Calculations on Cu at the Σ5 (310)[001] symmetric tilt boundary in body-centred cubic W (substitutional at W site, 6.3 solute atoms/nm²) with PBEsol + Landauer transport (remark: the same calculation in r2SCAN missed its lab check on pure metals' clean boundaries; the solute changed the boundary's structure; the functionals differ widely on the added resistance; may not be converged) yield an added area-specific resistance vs. the undoped boundary of 0.19 fΩ m², a RA product of 1.21 fΩ m², an electron reflection coefficient R (mean) of 53.6 % and a Landauer conductance per unit cross-sectional area of 0.4411 ×10¹⁵ S/m².
Calculations on the Σ3 (111) symmetric tilt grain boundary about the [1-10] axis in CsCl-type RuAl, with Mo substituting for Ru (solute coverage of 6.49 nm⁻²) with LAK + Landauer transport (remark: the same calculation in r2SCAN missed its lab check on pure metals' clean boundaries; may not be converged) yield an added area-specific resistance vs. the undoped boundary of 1.77 fΩ m², a RA product of 3.30 fΩ m², an electron reflection coefficient R (mean) of 82.1 % and a Landauer conductance per unit cross-sectional area of 0.2488 ×10¹⁵ S/m².
With PBEsol + Landauer transport, we obtain for W substituting for Al at the Σ3 (112)[1-10] symmetric tilt grain boundary in L12 Al3Sc (1.22 solute atoms per nm²) (remark: the same calculation in r2SCAN missed its lab check on pure metals' clean boundaries; may not be converged) an added area-specific resistance vs. the undoped boundary of 0.030 fΩ m², a RA product of 1.77 fΩ m², an electron reflection coefficient R (mean) of 49.9 % and a Landauer conductance per unit cross-sectional area of 0.2825 ×10¹⁵ S/m².
Calculations on Zn occupying the Cu site at the (211) twin boundary in θ-CuAl2 (solute coverage of 2.71 nm⁻²) with PBEsol + Landauer transport (remark: the same calculation in r2SCAN missed its lab check on pure metals' clean boundaries; may include another fault beside the boundary; may not be converged) yield an added area-specific resistance vs. the undoped boundary of 0.022 fΩ m², a RA product of 0.889 fΩ m², an electron reflection coefficient R (mean) of 46.7 % and a Landauer conductance per unit cross-sectional area of 0.5258 ×10¹⁵ S/m².
With PBEsol with spin–orbit coupling + Landauer transport, we obtain for the H-decorated Σ3(111)/[1-10] coherent twin GB in fcc-Ir (interstitial, 1.3 solute atoms/nm²) (remark: the same calculation in r2SCAN missed its lab check on pure metals' clean boundaries; the solute hardly binds there; the solute's site lies off the boundary plane; may not be converged) an added area-specific resistance vs. the undoped boundary of 0.005 fΩ m², a RA product of 0.142 fΩ m², an electron reflection coefficient R (mean) of 20.5 % and a Landauer conductance per unit cross-sectional area of 1.442 ×10¹⁵ S/m².
Calculations on cobalt replacing aluminum at a Σ9 (221)/[1-10] symmetrical tilt grain boundary in NiAl with the CsCl structure (solute coverage of 1.35 nm⁻²) with r2SCAN + Landauer transport (remark: this method missed its lab check on pure metals' clean boundaries; a lower structure may exist; what a magnetic solute adds depends strongly on the functional; may not be converged) yield an added area-specific resistance vs. the undoped boundary of 0.080 fΩ m², a RA product of 1.19 fΩ m², an electron reflection coefficient R (mean) of 55.9 % and a Landauer conductance per unit cross-sectional area of 0.4678 ×10¹⁵ S/m².
Calculations on the H-doped Σ3 (112)[1-10] symmetric tilt grain boundary of fcc Al (interstitial, 1.28 solute atoms/nm²) with LAK + Landauer transport (remark: the same calculation in r2SCAN missed its lab check on pure metals' clean boundaries; the solute changed the boundary's structure; may not be converged) yield an added area-specific resistance vs. the undoped boundary of 0.011 fΩ m², a RA product of 0.361 fΩ m², an electron reflection coefficient R (mean) of 33.4 % and a Landauer conductance per unit cross-sectional area of 0.9250 ×10¹⁵ S/m².
With LAK + Landauer transport, we obtain for the hcp-Ru Σ7 (0001) twist GB with Mg at the boundary (substitutional at Ru site, 0.75 solute atoms/nm²) (remark: the same calculation in r2SCAN missed its lab check on pure metals' clean boundaries; may not be converged) an added area-specific resistance vs. the undoped boundary of 0.054 fΩ m², a RA product of 0.687 fΩ m², an electron reflection coefficient R (mean) of 53.8 % and a Landauer conductance per unit cross-sectional area of 0.7825 ×10¹⁵ S/m².
Calculations on H at the Σ7 (111) twist grain boundary of fcc Cu (interstitial, 2.58 solute atoms/nm²) with LAK + Landauer transport (remark: the same calculation in r2SCAN missed its lab check on pure metals' clean boundaries; the solute changed the boundary's structure; may not be converged) yield an added area-specific resistance vs. the undoped boundary of 0.024 fΩ m², a RA product of 0.128 fΩ m², an electron reflection coefficient R (mean) of 12.5 % and a Landauer conductance per unit cross-sectional area of 0.9755 ×10¹⁵ S/m².
With PBEsol + Landauer transport, we obtain for interstitial O at the (011) twin boundary in MnP-type NiSi (1.51 solute atoms per nm²) (remark: the same calculation in r2SCAN missed its lab check on pure metals' clean boundaries; may not be converged) an added area-specific resistance vs. the undoped boundary of 0.55 fΩ m², a RA product of 2.33 fΩ m², an electron reflection coefficient R (mean) of 57.1 % and a Landauer conductance per unit cross-sectional area of 0.2446 ×10¹⁵ S/m².
Calculations on Zn at the Σ7 (321) symmetric tilt boundary with a [-111] tilt axis in fcc rhodium (substitutional at Rh site, 1.23 solute atoms/nm²) with r2SCAN + Landauer transport (remark: this method missed its lab check on pure metals' clean boundaries; may not be converged) yield an added area-specific resistance vs. the undoped boundary of -0.010 fΩ m², a RA product of 0.494 fΩ m², an electron reflection coefficient R (mean) of 53.3 % and a Landauer conductance per unit cross-sectional area of 1.079 ×10¹⁵ S/m².
With PBEsol + Landauer transport, we obtain for Ag at the Σ5 (310)[001] symmetric tilt boundary in body-centred cubic Mo (substitutional at Mo site, 6.37 solute atoms/nm²) (remark: the same calculation in r2SCAN missed its lab check on pure metals' clean boundaries; may not be converged) an added area-specific resistance vs. the undoped boundary of 0.746 fΩ m², a RA product of 1.38 fΩ m², an electron reflection coefficient R (mean) of 63.7 % and a Landauer conductance per unit cross-sectional area of 0.4600 ×10¹⁵ S/m².
Calculations on Ru_Co substitutional defect at the Σ5 (310)/[001] symmetric tilt GB in fluorite CoSi2 (solute coverage of 1.12 nm⁻²) with LAK + Landauer transport (remark: the same calculation in r2SCAN missed its lab check on pure metals' clean boundaries; a lower structure may exist; may not be converged) yield an added area-specific resistance vs. the undoped boundary of -0.040 fΩ m², a RA product of 2.43 fΩ m², an electron reflection coefficient R (mean) of 65.7 % and a Landauer conductance per unit cross-sectional area of 0.2702 ×10¹⁵ S/m².
Calculations on Ni substituting for Si at the (131) twin boundary in C54 TiSi2 (1.37 solute atoms per nm², with a the shortest axis and c the longest) with PBEsol + Landauer transport (remark: the same calculation in r2SCAN missed its lab check on pure metals' clean boundaries; may not be converged) yield an added area-specific resistance vs. the undoped boundary of -0.070 fΩ m², a RA product of 1.85 fΩ m², an electron reflection coefficient R (mean) of 53.5 % and a Landauer conductance per unit cross-sectional area of 0.2898 ×10¹⁵ S/m².